PBEsol run on TiSiC2 (P3m1, No. 156) finished: c13 = 109.1 GPa, c33 = 364.6 GPa, c44 = 39.53 GPa
PBEsol run on MgHgZnTe3 (P3m1, No. 156) finished: c13 = 27.68 GPa, c33 = 69.90 GPa, c44 = 12.68 GPa, Poisson's ratio (Voigt–Reuss–Hill average) = 0.340, longitudinal acoustic velocity (polycrystalline average) = 3.248 km s⁻¹, shear sound speed (polycrystalline) = 1.599 km s⁻¹
PBEsol run on CaPbTe2 (R-3m, No. 166) finished: c13 = 33.07 GPa, c33 = 64.29 GPa, c44 = 37.03 GPa
PBE run on Zn2SeTe (P3m1) finished: c13 = 26.35 GPa, c33 = 96.04 GPa, c44 = 19.76 GPa
PBEsol run on InAlO3 (R32) finished: c13 = 121.3 GPa, c33 = 293.7 GPa, c44 = 82.99 GPa
rev-vdW-DF2 run on Sc2Ge2Te5 (P-3m1, No. 164) finished: c13 = 18.35 GPa, c33 = 51.83 GPa, c44 = 18.14 GPa, Poisson's ratio (Voigt–Reuss–Hill average) = 0.238
GFN1-xTB (tight binding) run on GeSi11 (P-4m2) finished: c13 = 61.13 GPa, c33 = 126.3 GPa, c44 = 56.45 GPa
WC run on Cd4ZnS3Se2 (R3m) finished: c13 = 50.17 GPa, c33 = 108.8 GPa, c44 = 14.10 GPa, Poisson's ratio (Voigt–Reuss–Hill average) = 0.384
PBE run on Tl3Cl2I (P-6m2, No. 187) finished: c13 = 13.53 GPa, c33 = 31.25 GPa, c44 = 6.90 GPa
PBE run on In3Ga2P4As (R3m, No. 160) finished: c13 = 31.82 GPa, c33 = 126.3 GPa, c44 = 31.38 GPa, Poisson's ratio (Voigt–Reuss–Hill average) = 0.260, estimated Vickers hardness (empirical correlation) = 5.315 GPa, longitudinal acoustic velocity (polycrystalline average) = 4.873 km s⁻¹
PBEsol run on ScInAl2O6 (P-3m1, No. 164) finished: c13 = 144.0 GPa, c33 = 314.9 GPa, c44 = 124.3 GPa
PBE run on CdSnMoO6 (P312, No. 149) finished: c13 = 58.75 GPa, c33 = 107.5 GPa, c44 = 22.01 GPa, Poisson's ratio (Voigt–Reuss–Hill average) = 0.349, longitudinal acoustic velocity (polycrystalline average) = 5.040 km s⁻¹, shear sound speed (polycrystalline) = 2.428 km s⁻¹
PBE run on RuCoSi2 (P4/mmm, No. 123) finished: c13 = 151.3 GPa, c33 = 408.4 GPa, c44 = 66.37 GPa
PBE run on Li4NI (R-3m, No. 166) finished: c13 = 14.17 GPa, c33 = 65.38 GPa, c44 = 22.33 GPa
PBEsol run on Sr2HfTiO6 (I4/m, No. 87) finished: c13 = 109.7 GPa, c33 = 360.4 GPa, c44 = 61.84 GPa
PBEsol run on FeCo2Ni (P4/mmm, No. 123) finished: c13 = 193.0 GPa, c33 = 299.9 GPa, c44 = 170.9 GPa, maximum local spin moment = 2.583 μB, Poisson's ratio (Voigt–Reuss–Hill average) = 0.300